Computed values

With LC-ωPBE-D3(BJ)/SMD//B3LYP-D4, we obtain for F⁻-mediated splitting of SiH2(OH)-GeH3 (SiGe model cluster) at its Si–Ge bond under aqueous conditions (3 additional explicit H₂O, etchant at 1 mol L⁻¹, associative reaction path) (remark: this method missed its lab check; no saddle was found, so a constrained structure stands in for it) a ΔG_TS1 relative to the sum of the isolated reactants (Si–F bond making, T = 25 °C) of 49.6 kJ/mol.
With HSE06 + Boltzmann transport with a constant relaxation time, we obtain for HP-LaPtSn (at the r2SCAN equilibrium geometry) (remark: the same calculation in r2SCAN missed its lab check on Hall coefficients for a constant mean free path; the mean Hall coefficient's sign depends on the scattering that is assumed; so anisotropic that a polycrystal's value can lie far from the mean) a weak-field ordinary Hall coefficient at 295 K with the magnetic field along the a axis of -2.65 ×10⁻¹⁰ m³/C, a low-field ordinary Hall coeff. (295 K, B ∥ c, n-type negative) of 9.55 ×10⁻¹⁰ m³/C and an ordinary Hall coefficient R0 in the weak-field limit at 295 K, averaged over directions (negative for electron-like carriers) of 1.42 ×10⁻¹⁰ m³/C.
With ωB97M-V//ωB97X-D3(BJ), we obtain for gaseous SiH3(NHMe) (name: (methylamino)silane) a contribution of nitrogen 2p atomic orbitals to the molecular orbital that loses an electron on vertical ionization of 72 %, a contribution of hydrogen 1s atomic orbitals to the molecular orbital that loses an electron on vertical ionization of 22 % and an rms radius of the hole orbital for vertical ionization of 1.6 Å.
With HISS, we obtain for an O vacancy defect in beta-gallia (space group C2/m, #12) (3-fold Ga-coordinated O site, mean distance 1.91 Å, total magnetic moment 1 μB for q = +1 and 0 μB for q = 0, metastable configuration for q = 0) (remark: one charge is never the lowest (negative U); this method missed its lab check) a charge-state transition level (+/0) referenced to the VBM of 3.58 eV and a charge-state transition level (+/0) under the CBM of 1.81 eV.
Calculations on V_O in a-In-Ga-Zn-O (In:Ga:Zn = 1:2:1) (sample of 30 electron-trapping sites, Fermi energy at the conduction band edge) with HSE06 (relaxed in HSE06) (remark: a learned potential made the glass; not checked against measurements) yield a proportion of sites with a stable charge of 0 of 70 % and a proportion of sites with a stable charge of +2 of 30 %.
With r2SCAN ΔSCF on r2SCAN+rVV10 geometries, we obtain for an O atom (in C5H8InO3; bonded to C and In; one of 2 alike) of the adsorbed product of the step O-In(acac)2* + H2O → O-In(OH)(acac)* + Hacac (earlier: In(acac)3 binds at O-H and loses acac as Hacac) on amorphous InGaZnO4 with 6.9 OH groups/nm² (surface coverage 0.86 nm⁻²) (remark: its lab check passed, but had no case like this; one small patch, and a learned potential made the glass; the surface is metastable, as it has a lower form; the product may have lower forms) an O 1s core-electron binding energy (CEBE) from the adsorbate-free substrate's vacuum level on a scale anchored to one measured line of 536.64 eV, an O 1s binding energy shift relative to the substrate peak of 2.10 eV, an O 1s XPS shift due to initial-state effects, measured from the substrate's own peak of 1.12 eV and a final-state (screening) contribution to the O 1s binding energy shift from the substrate line of 0.98 eV.
Calculations on t-phase ZrO2 (space group P42/nmc) with 12.5 cation% Lu and 12.5 cation% Nb (0 GPa, Zr24Lu4Nb4O64 quasirandom supercell, single configuration) with r2SCAN+rVV10 (remark: this method missed its lab check) yield an E − E_Pca2_1 of -7.9 meV per formula unit.
With r²SCAN, we obtain for an O atom (bonded to 2 In and 2 Zn; 2.68 Å from the defect) at interstitial H (charge -1; as H on metal; nearest metals Zn at 1.6 Å, Zn at 1.8 Å, In at 2.2 Å, Zn at 2.6 Å and Zn at 3.4 Å) in amorphous In-Zn mixed oxide with a molar In-to-Zn ratio of 1:3 (remark: such values missed their lab check; a learned potential made the glass; usually not the lowest form at this charge; includes a lasting rearrangement of the glass) a NQCC C_Q for ¹⁷O of 2.70 MHz and a ηQ of 0.57.
Calculations on tetrakis(dimethylamido)zirconium adsorbed on amorphous Si3N4 with 4.3 NH2 and 4.3 NH per 100 Å² of surface (1.16 nm² of surface per supercell) with ωB97M-V//r2SCAN+rVV10 (remark: not checked against measurements; one patch of a glass that a learned potential made; the slab has a lower form) yield a molecular E_ads, negative for exothermic adsorption of -1.31 eV.
With B2GP-PLYP-D3(BJ)//ωB97X-D3(BJ), we obtain for F⁻ formation from gaseous NiF2 by electron-induced ion-pair dissociation, leaving NiF⁺ (remark: not checked against measurements) a thermochemical onset at 0 K of 10.94 eV.
Calculations on O interstitial in amorphous In-Ga-Zn-O (In:Ga:Zn = 2:1:2) (at a site where it rests at charge 0 as a peroxide ion, with O bonded to Ga at 1.98 Å, In at 2.24 Å, and O bonded to Zn at 1.95 Å, Zn at 1.99 Å, Fermi level at the conduction band minimum, against ½O2) with r²SCAN (remark: a learned potential made the glass; not checked against measurements, and a related check on crystals missed; a single hole may be bound too weakly; one site in one model; a lower form of another sort isn't counted; the holes would rather be in the valence band) yield a charged-state formation energy (q = -1) of 0.46 eV.
Calculations on the reaction Ta(NMe2)5 → Ta(NMe2)4* + NMe2* (Ta(NMe2)5 = pentakis(dimethylamido)tantalum) at a full inhibitor layer of acetic acid (bound by AcOH → C2H3O2* + ½ H2; 6.7 per nm²), less one molecule per cell, on bare Cu(111) (1.48 nm² cell, gas at 10 Pa) with transition-state theory on optB88-vdW//r2SCAN+rVV10 (remark: not checked against measurements; a surface atom is drawn up, over an unknown barrier; no saddle was found; the inhibitors move aside, over an unknown barrier; the product can fall back, so it assumes a further step that takes 1 s; the products lie above the transition state; with estimated vibrations) yield a log₁₀ of the net reaction rate per surface site (s⁻¹) at 150 °C, side reactions ignored of -34.2, a log₁₀ of the net reaction rate per surface site (s⁻¹) at 250 °C, side reactions ignored of -30.6 and a log₁₀ of the net reaction rate per surface site (s⁻¹) at 350 °C, side reactions ignored of -28.1.
Calculations on a Zr self-interstitial in monoclinic zirconium oxide (charge +1, spin 1/2, about C1 symmetry, nucleus: O with 4 Zr at 2.14 to 2.24 Å, 2.16 Å from the atom with the most spin) with r2SCAN on HSE06 geometries yield a ¹⁷O quadrupolar coupling constant CQ of 1.12 MHz and a Voronoi spin population of the atom of 0.044 electrons.
Calculations on the gas-phase reaction HfCl4 + Si(O)(OSiH3)2 → Hf(OSiCl(OSiH3)2)Cl3 (second reactant: a molecular model of a silanone, which is an Si=O; surface modeled: silica) with collision theory for hard spheres 5 Å across (remark: not checked against measurements; no saddle was found, and the real rate may be far lower) yield an upper limit to log₁₀ k at 100 °C (high-pressure limit, k in cm³ molecule⁻¹ s⁻¹) of -9.6, an upper limit to log₁₀ k at 200 °C (high-pressure limit, k in cm³ molecule⁻¹ s⁻¹) of -9.6, an upper limit to log₁₀ k at 300 °C (high-pressure limit, k in cm³ molecule⁻¹ s⁻¹) of -9.6 and an upper limit to log₁₀ k at 400 °C (high-pressure limit, k in cm³ molecule⁻¹ s⁻¹) of -9.5.
With LAK + Boltzmann transport, we obtain for Al-terminated D513 Pd2Al3(0001) with a flat, clean surface (cut leaving the top layer 1.02 Å over a (Pd) layer, smallest surface repeat unit) (remark: the same calculation in r2SCAN missed its lab check on pure metals) a diffusivity of surface scattering, 1 - p (0 if perfectly specular) of 0.091, a dρ/d(1/t) per surface in the thick-film limit of 1.94 μΩ cm nm, a diffuse fraction (1 − p) for the unrelaxed atomic positions, 0 for mirror-like reflection of 0.095 and a thickness-normalised excess resistivity Δρ·d for one surface of a thick film, 100% diffuse scattering of 21.38 μΩ cm nm.
With optB88-vdW//rev-vdW-DF2, we obtain for CCH2CHCCCH2CHC_ads on iridium (111) (remark: the same calculation in rev-vdW-DF2 missed its lab check) an energy of formation from CH4(g) and H2(g) of 7.23 eV.
With HSE06, we obtain for Zn on Si's site in 4H-SiC (space group P63mc) (in its lowest form at each charge) (remark: the spin is unsure; not checked against measurements) a (0/-1) charge transition level above the VBM at -1.5% hydrostatic volume change of 0.824 eV, a (0/-1) charge transition level above the VBM at +1.5% hydrostatic volume change of 0.807 eV, a thermodynamic transition level ε(0/-1) relative to the valence band maximum under -2% biaxial strain in the (001) plane of 0.846 eV, a thermodynamic transition level ε(0/-1) relative to the valence band maximum under +2% biaxial strain in the (001) plane of 0.621 eV, a (0/-1) charge transition level above the VBM at -1% strain under uniaxial stress along [100], most favorable defect orientation of 0.745 eV and a (0/-1) charge transition level above the VBM at +1% strain under uniaxial stress along [100], most favorable defect orientation of 0.727 eV.
Calculations on hexagonal SiC (4H, P6₃mc) with 1.3×10²¹ Ga atoms/cm³ occupying 2.78% of the C positions (neutral dopant in a periodic supercell, hexagonal site with 4 Si neighbors, undoped r2SCAN lattice parameters, 3m site symmetry, without SOC) with LAK on r2SCAN geometries (remark: not checked against measurements; another form is close in energy, and other methods may prefer it; the valence band edge is ill-defined) yield an energy shift on doping of the lowest component of the split valence band maximum in the majority-spin channel of -0.193 eV, a spectral weight (SW) of the lowest-energy majority-spin level arising from VBM splitting of 75 %, a dopant-induced shift ΔE of the second-lowest sublevel of the majority-spin valence-band edge of 1.286 eV and a majority-spin spectral weight of the second-lowest level of the split valence band edge of 19 %.
Calculations on an O atom (bonded to B and C; one of 3 alike) of gaseous triethoxyborane (B(OEt)3) (molecule in isolation) with PBEsol ΔSCF on r2SCAN+rVV10 geometries yield an O 1s XPS binding energy on the vacuum scale with single-line experimental calibration of 538.04 eV and a shift in O 1s core ionisation energy relative to oxygen attached to 2 H in H2O gas of -1.86 eV.
With r2SCAN+rVV10, we obtain for a short-circuited metal-ferroelectric-metal capacitor with (001)-oriented Pca21 Hf0.5Zr0.5O2 and RhAl(110) electrodes (tFE = 8 cation layers, ordered alloy, RhAl (CsCl type) strained to match the FE, single domain, abrupt electrode/FE interfaces, P = 0 for cubic fluorite) (remark: not checked against measurements) a zero-field surface-normal polarization of the local structure at mid-thickness (cubic fluorite taken as P = 0) of 60.7 μC cm⁻², an electric flux density at the center of the film of 61.8 μC cm⁻², a perpendicular strain ε⊥ at the centre of the film, measured from bulk with the same in-plane lattice of -0.3 % and a bulk-averaged out-of-plane polar cation–anion offset Δz_bulk of 0.29 Å.
Calculations on Ni(tmeda) adsorbed on Al/Ni-terminated NiAl(110) (tmeda: tetramethylethylenediamine) with rev-vdW-DF2 (remark: this method missed its lab check) yield an E_f (vs. Ni(s), CH4(g), NH3(g), H2(g)) of 4.72 eV.
Calculations on the nearest metal to an H on metal at interstitial H (charge -1) in In-Ga-Zn oxide (amorphous, 2:2:1 metal atomic ratio) with r²SCAN (remark: such values missed their lab check, which had only other elements; a learned potential made the glass; some sites aren't minima in HSE06; some sites include a lasting rearrangement of the glass; most sites probably have a lower form) yield an unsigned ¹¹⁵In QCC (C_Q), avg. of 15 In sites of 232 MHz, a ¹¹⁵In quadrupole coupling e²qQ/h (C_Q), smallest magnitude among 15 sites occupied by In of 68 MHz, a largest absolute ¹¹⁵In quadrupole coupling constant C_Q among 15 sites where the atom is In of 544 MHz, a 1σ dispersion in the magnitude of C_Q (e²qQ/h) for ¹¹⁵In over 15 indium sites of 132 MHz, a size of the quadrupole coupling C_Q of ¹¹⁵In (mean over the 5 sites where it's bonded to 4 O and 1 H) of 254 MHz and a size of the quadrupole coupling C_Q of ¹¹⁵In (mean over the 8 sites where it's bonded to 5 O and 1 H) of 197 MHz.
With ωB97M-V//ωB97X-D3(BJ), we obtain for gaseous SbCl2(NCO) (name: dichloro(isocyanato)antimony) a contribution of chlorine 3p atomic orbitals to the molecular orbital that loses an electron on vertical ionization of 50 %, a contribution of antimony 5p atomic orbitals to the molecular orbital that loses an electron on vertical ionization of 24 %, a contribution of antimony 5s atomic orbitals to the molecular orbital that loses an electron on vertical ionization of 19 % and an rms radius of the hole orbital for vertical ionization of 2.1 Å.
With LAK + Landauer transport, we obtain for S at the Σ5 (310)[001] symmetric tilt grain boundary in bcc Mo (interstitial, 3.19 solute atoms per nm²) (remark: the same calculation in r2SCAN missed its lab check on pure metals' clean boundaries; the solute changed the boundary's structure; may not be converged) a solute-induced increase in specific grain boundary resistance of 0.273 fΩ m², a Sharvin-corrected specific resistance of 0.977 fΩ m², a 1 − T̄ (T̄ = mean electron transmission probability) of 53.6 % and an areal Landauer conductance of 0.5490 ×10¹⁵ S/m².
With r²SCAN, we obtain for Co_i at the (111) ESF in elemental silicon (space group Fd-3m, #227) (charge state +1) (remark: not checked against measurements) a minimum segregation energy over sites in or beside the fault (negative for attraction) of -0.013 eV.
With RPBE on rescaled r2SCAN geometries, we obtain for C trapped at a vacancy of Ni in Ni3Si (space group Pm-3m) (C next to 5 Ni) (remark: not checked against measurements) an interstitial C–vacancy binding energy without zero-point correction (positive = attractive) of 0.42 eV and a C–vacancy binding energy (relative to interstitial C, positive for attraction, with r2SCAN ZPE correction) of 0.43 eV.
Calculations on one H2 molecule on free-standing graphene with a six-atom hole (one ring) (physically adsorbed) with RPBE-D3(0) on r2SCAN+rVV10 geometries (remark: the molecule can also react with the sheet) yield a size of the largest atomic moment that opposes the main one (in its PAW sphere) of 0.52 μB and a size of the largest atomic moment (in its PAW sphere) of 0.52 μB.
Calculations on gaseous PtF (name: platinum monofluoride) with ωB97M-V//ωB97X-D3(BJ) (remark: not checked against measurements; includes a large, rough spin-orbit shift; a ground state's spin is unsure) yield an adiabatic IP of 9.87 eV.
Calculations on an O atom (bonded to C and Si, and to Ru of the surface) of intact adsorbed SiMe3(OMe) on bare Ru(0001) (coverage 0.99 per nm²) with r2SCAN+rVV10 yield an interatomic distance between bonded O and C atoms of 1.44 Å, an interatomic distance between bonded O and Si atoms of 1.70 Å, a bond length between adsorbate O and surface Ru of 2.33 Å and a z coordinate relative to the highest non-hydrogen atom of the slab without adsorbate of 2.4 Å.
With PBEsol, we obtain for wurtzite AlN with 33.3% Ga on the cation sublattice (0 GPa, Al32Ga16N48 quasirandom supercell, single configuration, one polar domain) (remark: not checked against measurements) a C11 of 365 GPa, a C12 of 133 GPa, a C13 of 101 GPa, a C33 of 373 GPa and a C44 of 102 GPa.
Calculations on the reaction O-H* + SiH3Me → O-SiH2Me* + H2 (first ligand exchange) on amorphous SiO2 with a surface OH density of 4.1 nm⁻² (simulation box cross-sectional area: 1.45 nm2) with transition-state theory on r2SCAN+rVV10 (remark: this method missed its lab check on barriers; one patch of a glass that a learned potential made) yield a common logarithm of the reaction rate in s⁻¹ per open site under 1 Torr of reactant gas at 100 °C of -11.5, a common logarithm of the reaction rate in s⁻¹ per open site under 1 Torr of reactant gas at 200 °C of -8.8, a common logarithm of the reaction rate in s⁻¹ per open site under 1 Torr of reactant gas at 300 °C of -7.1, a common logarithm of the reaction rate in s⁻¹ per open site under 1 Torr of reactant gas at 400 °C of -5.8, a log10(kf/s⁻¹) at 100 °C starting from the adsorbed pre-reaction complex of -7.2 and a log10(kf/s⁻¹) at 200 °C starting from the adsorbed pre-reaction complex of -3.4.
Calculations on an O vacancy near the interface of SiO2 on 4H-SiC(11-20) (4.0 Å into the amorphous SiO2 from interface 2, at a site bonded to 2 Si) with HSE06 (remark: one site in one model; a metastable level; not converged with the cell's size; this method missed its lab check) yield a position of the +2/+1 charge transition level relative to the valence-band maximum of 4H-SiC of 1.14 eV, a +2/+1 ionization level below the CBM of 4H-SiC of 1.99 eV, a (+2/+1) charge transition level above the a-SiO2 VBM of 3.34 eV, a trap level (+2/+1) below EC of a-SiO2 of 4.14 eV, a position of the +1/0 charge transition level relative to the valence-band maximum of 4H-SiC of 0.36 eV and a +1/0 ionization level below the CBM of 4H-SiC of 2.78 eV.